Computed values

Within LAK, CaCrMoO6 [P312] (with the lattice vectors of CaTiMoO6) is found to have a calculated bandgap energy of 0.00 eV.
Within SCAN, Ti3WSi8 [Amm2] (remark: doubtful: it includes the strain energy of another functional's geometry) is found to have a ΔEf of -0.21 eV/atom.
Pt4Pd2GeSi2 [Immm] (-1.5% uniaxial strain along [010]) was studied in r²SCAN, where its density of states within about 0.2 eV of the Fermi energy equals 0.267 states/eV per atom, its strain energy per atom equals 1.386 meV atom⁻¹ and its uniaxial stress (tension positive) equals -1.838 GPa.
Within GGA-PBE, 211 MAX phase Nb2AlC is found to have a cell volume per atom of 14.6 Å³/atom.